Calculated properties

| Formula | Symmetry | System | Theory | Remark | Result |
|---|---|---|---|---|---|
| reactant complex of the gas-phase oxidative addition Ru(C2H5)Cp(CO) + Si2H6 → Ru(C2H5)(SiH3)2Cp(CO) | - | total electron spin 0 | PW6B95-D3(BJ)//ωB97X-D3(BJ) | not checked against measurements | H − H(separated reactants) at 298 K -91.7 kJ/mol |
| wz-GaN:Be,Zr with 16.7% Be and 16.7% Zr as percentages of all cation sites | - | zero external stress, random alloy modelled by one Ga32Be8Zr8N48 SQS | r2SCAN+rVV10 | not checked against measurements | piezoelectrically stiffened longitudinal sound velocity along the c axis 7.41 km s⁻¹ |
| hydrogen-terminated silicon (100)-(2×1) with one hydrogen atom at each end of every dimer | - | loss peak (mostly the Si-H stretch of SiH bonded to three Si) in the infrared difference spectrum (after less before, reacting groups only, field normal to the surface, 20 cm-1 line width) of the step Si-H* + MoCl5 → Si-MoCl4* + HCl, A_cell = 1.2 nm² | r2SCAN+rVV10 | the product may have lower forms | harm. freq. 2161 cm^-1 |
| gaseous SiF3(OiPr) | - | name: trifluoro(isopropoxy)silane | binary-encounter-Bethe (BEB) theory on Hartree-Fock orbitals with an ωB97M-V threshold | not checked against measurements | total electron-impact ionization cross section at the peak 13.2 Å²; electron energy at the peak of the ionisation cross section 96 eV |
| isolated neutral W–Tl diatomic system | - | lowest potential curve found, separated-atom asymptote set to zero | scalar-relativistic r2SCAN | not checked against measurements; lacks spin-orbit coupling, which matters here | interatomic potential at 1.2 Å 140.9 eV; interatomic potential at 1.3 Å 93.38 eV; interatomic potential at 1.4 Å 62.41 eV; interatomic potential at 1.5 Å 41.40 eV; interatomic potential at 1.6 Å 27.37 eV; interatomic potential at 1.8 Å 11.70 eV |
| perovskite cell of 4 SrTiO3 units with 3 of its strontium atoms replaced by barium | - | lowest arrangement found, (001) film clamped to the lattice of SrVO3, space group P4mm, pseudocubic axes a ≤ b, single domain at 0 K and fixed strain | r2SCAN+rVV10 with PBEsol's Born charges and ε∞ | this method missed its lab check; functionals give different forms of the perovskite cell; for one orientation of the dopants; the cell is polar, so this may be a frozen ferroelectric's response; r2SCAN+rVV10 missed a lab check of how strain shifts anatase's soft mode; omits the quantum motion that keeps real SrTiO3 non-polar | through-thickness polarization induced by a 1 MV/cm field (polarity with the stronger response) 1.54 μC/cm²; electrostatic energy density stored at 1 MV/cm in the dielectrically softer direction along the film normal 0.76 J/cm³ |
| densified SiO2 glass | - | one He atom, static geometry at the minimum-energy site of one simulation cell, centre 3.02 Å from the closest atom of the guest-free glass, closest contact He···O = 3.03 Å | r2SCAN+rVV10 | the glass is a bond-switching model | net Bader charge of the helium atom -0.01 e; largest single-atom displacement of the glass network 0.01 Å; strain energy of the glass network 0.00 eV |
| a free-standing (100) film of 7 cation layers cut from polar orthorhombic (Pca21) ZrO2 | - | polar axis c, bare | HSE06 on r2SCAN+rVV10 geometries | not checked against measurements; the k-mesh can miss a band edge | average ionization potential of the two surfaces 8.29 eV; average electron affinity (EA) of the top and bottom surfaces 3.20 eV; computed electronic band gap (counting any surface states) 5.10 eV |
| polar orthorhombic (Pca21) ZrO2 with Sc on 6.25% of the cation sites and compensating vacancies on 1.56% of the O sites | - | (001) film at +1% biaxial strain, one quasi-random Zr30Sc2O63 cell, single domain, axis 1 the long one and 3 along the polarization as counted from fluorite | PBEsol | not checked against measurements | piezoelectric coefficient e33 -1.67 C/m2; piezoelectric coefficient e31 -1.85 C/m2; piezoelectric coefficient e32 -1.72 C/m2; piezoelectric coefficient e15 -0.34 C/m2; piezoelectric coefficient e24 0.68 C/m2 |
| gas-phase reaction AsH2(NiPr2) → AsH + HNiPr2 | - | - | transition-state theory on PBE0-D3(BJ) | not checked against measurements; the products need a change of spin | lg(k∞/s⁻¹) at T = 200 °C -5.1; lg(k∞/s⁻¹) at T = 300 °C -1.9; lg(k∞/s⁻¹) at T = 400 °C 0.4 |
| NiAl | Pm-3m | in hydrostatic tension | PBEsol | - | hydrostatic tensile stress at a mean linear strain of 0.8% 3.96 GPa; hydrostatic tensile stress at a mean linear strain of 2% 9.05 GPa; hydrostatic tensile stress at a mean linear strain of 4% 15.8 GPa; hydrostatic tensile stress at a mean linear strain of 6% 20.6 GPa; hydrostatic tensile stress at a mean linear strain of 8% 24.0 GPa |
| Ti2Ni-type Hf2Co | - | structure optimized with r2SCAN | LAK | - | Sharvin conductance per unit area through the (001) plane 0.284 ×10¹⁵ S/m²; Sharvin conductance per unit area through the (110) plane 0.307 ×10¹⁵ S/m²; Sharvin conductance per unit area through the (111) plane 0.320 ×10¹⁵ S/m² |
| amorphous Ta2O5 | - | reaction Ta-O + NH3 → Ta-NH2 + H-O of one molecule with one Ta-O bond, at one 1.92 Å bond picked for a low product, with the attacked Ta bonded to 5 O, and the leaving O to 2 Ta at an angle of 153° to the bond | rev-vdW-DF2 on r2SCAN+rVV10 geometries | the same calculation in r2SCAN+rVV10 missed its lab check on reaction energies; a learned potential made the glass; other bonds change too; the search is unsure in glasses with a metal; the attacked bond doesn't fully break | ΔEr with respect to the isolated gas molecule and the empty glass host (exothermic if < 0) -0.39 eV |
| S substituting for Sc at the Σ3 (112)[1-10] symmetric tilt grain boundary in L12 Al3Sc | - | with 0.61 solute atoms per square nanometre | r2SCAN | not checked against measurements | E_seg (best site, relative to the matching site in bulk Al3Sc, negative if bound) -1.98 eV |
| reaction Ru(EtCp)2* → Ru(cyclo[C(CHCH3)CHCHCHCH])(EtCp)* + H* on Ru(0001) precovered with 7.5 NH per nm² | - | lateral cell area: 1.59 nm² | rev-vdW-DF2 | - | stretched C-H bond length in the TS geometry (bond breaking) 1.57 Å; transition-state imaginary-mode wavenumber with immobile slab atoms, sign dropped 951 cm^-1; net Bader charge on the adsorbate in the activated complex -0.23 e; change in forward activation energy on including zero-point energy -0.19 eV |
| rutile MgF2 | P42/mnm | interstitial As | r2SCAN | - | nearest-neighbour distance dNN of As (neighbour: F), charge +5 1.75 Å; nearest-neighbour distance dNN of As (neighbour: F), charge +3 1.84 Å; nearest-neighbour distance dNN of As (neighbour: F), charge +2 1.90 Å; nearest-neighbour distance dNN of As (neighbour: F), charge +1 1.97 Å; nearest-neighbour distance dNN of As (neighbour: F), charge 0 2.04 Å; nearest-neighbour distance dNN of As (neighbour: F), charge -1 1.92 Å |